DFT results

We ran LAK on Heusler LuPd2In (space group Fm-3m) and found that its average volume per atom is 20 Å³/atom.